formula	functional	remark	result
amorphous Fe70B22Zr8	r²SCAN	a learned potential made the glass	mass density 7.187 g/cm³; CN_avg 12.0; mean nearest-neighbour bond distance 2.521 Å; formation energy -0.00635 eV atom⁻¹
amorphous Se58Ge31S11	a learned potential	-	mass density 3.662 g/cm³; atom density 30.70 atoms/nm³; ⟨CN⟩ 2.63